InGaZnO4 (R3m) with Nb on 11.1% of the In sites (1.4×10²¹ cm⁻³) (crystal with Ga and Zn in separate layers, periodic array of neutral dopants, at the undoped r2SCAN lattice, site symmetry m, no spin-orbit coupling) was studied in r2SCAN meta-GGA (remark: not checked against measurements; another form is close in energy, and other methods may prefer it), where its proportion of the CBM wavefunction residing on Nb equals 2.7 % and its conduction-band-edge spin splitting ΔE<sub>c</sub> (minority − majority) equals 0.038 eV.
In<sub>2</sub>O<sub>3</sub> (space group Ia-3) with 6.25% of the In atoms replaced by Nb (1.9×10²¹ cm⁻³) (periodically repeated neutral dopants, site with 6 O neighbors and point symmetry 2, r2SCAN lattice constants of the pristine host, no SOC) was studied in TASK on r2SCAN geometries (remark: not checked against measurements; another form is close in energy, and other methods may prefer it), where its proportion of the CBM wavefunction residing on Nb equals 1.0 % and its conduction-band-edge spin splitting ΔE<sub>c</sub> (minority − majority) equals 0.048 eV.
tetragonal SnO<sub>2</sub> (P42/mnm) doped with 8.6×10²⁰ cm⁻³ Nb (3.12% of the Sn sites) (periodically repeated neutral dopants, lattice constants fixed at the undoped r2SCAN values, no SOC) was studied in r2SCAN meta-GGA (remark: not checked against measurements; its carriers are neither clearly free nor bound), where its proportion of the CBM wavefunction residing on Nb equals 0.7 % and its conduction-band-edge spin splitting ΔE<sub>c</sub> (minority − majority) equals 0.008 eV.
Within TASK on r2SCAN geometries, monoclinic β-Ga<sub>2</sub>O<sub>3</sub> (C2/m) with 4.17% of the Ga atoms replaced by Nb (1.6×10²¹ cm⁻³) (uncharged dopants in a regular array, each next to 6 oxygen atoms, r2SCAN lattice as before doping, mirror-only site symmetry, SOC ignored) (remark: not checked against measurements; dopant states pin the Fermi level, so the carrier count is an estimate) is found to have a proportion of the CBM wavefunction residing on Nb of 2.7 % and a conduction-band-edge spin splitting ΔE<sub>c</sub> (minority − majority) of 0.030 eV.
Within r2SCAN meta-GGA, niobium-doped R3m InGaZnO<sub>4</sub> with a dopant concentration of 3.1×10²¹ cm⁻³ (25% of the gallium sites) (host crystal with unmixed Ga and Zn layers at its undoped r2SCAN lattice constants, regularly spaced neutral dopants on sites with mirror symmetry only, without spin-orbit effects) (remark: not checked against measurements; another form is close in energy, and other methods may prefer it; dopant states pin the Fermi level, so the carrier count is an estimate) is found to have a proportion of the CBM wavefunction residing on Nb of 2.4 % and a conduction-band-edge spin splitting ΔE<sub>c</sub> (minority − majority) of 0.072 eV.
2H-MoSe<sub>2</sub> (P63/mmc) containing 2.0×10²¹ cm⁻³ substitutional Nb_Mo defects (12.5% of Mo sites) (layered bulk crystal, periodic neutral dopants, pristine r2SCAN+rVV10 cell, no SOC) was studied in TASK on r2SCAN+rVV10 geometries (remark: not checked against measurements), where its proportion of the CBM wavefunction residing on Nb equals 1.6 % and its conduction-band-edge spin splitting ΔE<sub>c</sub> (minority − majority) equals 0.019 eV.
SnO2 (P42/mnm) with Nb on 6.25% of the Sn sites (1.7×10²¹ cm⁻³) (periodic array of neutral dopants, at the undoped r2SCAN lattice, no spin-orbit coupling) was studied in HSE06 on r2SCAN geometries (remark: not checked against measurements), where its proportion of the CBM wavefunction residing on Nb equals 6.5 % and its conduction-band-edge spin splitting ΔE<sub>c</sub> (minority − majority) equals -0.023 eV.
β-Ga<sub>2</sub>O<sub>3</sub>:Nb (C2/m, [Nb] = 9.5×10²⁰ cm⁻³, on 2.5% of Ga sites) (uncharged dopants in a regular array, each next to 6 oxygen atoms, r2SCAN lattice as before doping, mirror-only site symmetry, SOC ignored) was studied in TASK on r2SCAN geometries (remark: not checked against measurements; its carriers are neither clearly free nor bound), where its proportion of the CBM wavefunction residing on Nb equals 4.5 % and its conduction-band-edge spin splitting ΔE<sub>c</sub> (minority − majority) equals 0.008 eV.